* amorphous phase of In-Ga-Zn-O with 2:1:2 cation stoichiometry, O atom (neighbours Zn at 1.94 Å (which has 4 O), Zn at 2.05 Å (4 O), In at 2.15 Å (6 O), In at 2.21 Å (5 O)), defect-free, melt-quenched sample 4: DFT (r2SCAN) (remark: not checked against measurements; a learned potential made the glass) initial-state O 1s binding-energy shift (relative to its element's mean in the defect-free film) 0.06 eV
* InGaZnO₄ in a low-density amorphous state at 5.53 g/cm³, O atom (bonded to 1 In, 1 Ga and 2 Zn; 2.44 Å from the defect) at an O vacancy (charge 0; the missing O was bonded to 2 In, 1 Ga and 1 Zn; nearest metals Ga at 1.4 Å, Zn at 1.6 Å, In at 2.5 Å, In at 2.9 Å and Ga at 3.1 Å): DFT (r2SCAN) (remark: not checked against measurements; a learned potential made the glass; with the core hole its sign may differ) initial-state O 1s binding-energy shift (relative to its element's mean in the defect-free film) 0.09 eV, initial-state O 1s binding-energy shift (relative to the same atom without the defect) 0.01 eV